DFT results

When Sn incorporated on the Mg sublattice in ilmenite-type magnesium metasilicate (sublattice concentration 1/14) is calculated with LDA, the ΔE_sub is 6.62 eV.
We ran PBEsol on Ga5P2As3 (space group Imm2) and found that its lowest Γ-point phonon frequency excluding acoustic modes (imaginary reported as negative) is 64.40 cm^-1.
When aluminum(III) oxide(11-20) (space group R3m, #160) (film 4.5 angstroms in thickness) is calculated with HSE06@PBE, the calculated Eg (direct) is 4.854 eV. In experiments on bulk Al2O3 (α, R-3c), the band gap is 8.7 eV (single crystal).
When Ca3LaSi8 (space group P-4m2) is calculated with LDA, the average DOS within approximately ±0.4 eV of the Fermi level is 0.309 states/eV per atom.
We ran PBE+D3(BJ) on an atomically thin sheet of indium(II) sulfide (space group P63/mmc, #194) (1 monolayer) and found that its average nearest-neighbor distance is 2.531 Å, its distance between the outermost atomic planes is 5.189 Å and its unit-cell edge length a is 3.860 Å.
We ran PBEsol on ZnCd3Te3S (space group R3m, #160) (remark: doubtful) and found that its low-frequency dielectric constant is 12.7.
When Na3AgO2 (space group R-3c) is calculated with MACE-MPA-0 (machine-learned potential), the ΔHf is -1.05 eV/atom.
When N incorporated on the C sublattice (3-fold site) in Al3TiC3 (space group P63/mmc, #194) (sublattice concentration 1/18) is calculated with PBE, the average DOS within approximately ±0.4 eV of the Fermi level is 0.233 states/eV per atom.
We ran r2SCAN on InTi(11-20) (space group P-6m2, #187) (film 9.3 angstroms in thickness) (remark: doubtful) and found that its workfunction is 3.82 eV.
When β-elemental tin(110) (space group I41/amd, #141) (film 4.2 angstroms in thickness) is calculated with PBE, the surface energy γ is 0.41 J/m². In experiments on Sn (I41/amd), the mean surface energy is 0.68 J/m² (polycrystal).
We ran LDA on an atomically thin sheet of GaInSeTe (space group P3m1, #156) (1 monolayer) and found that its calculated Eg (direct) is 0.400 eV.
We ran MACE-MPA-0 (machine-learned potential) on Se incorporated on the Cl sublattice (9-fold site) in SrBaF2Cl2 (space group Imma, #74) (sublattice concentration 1/8) and found that its ΔE_sub is 2.66 eV.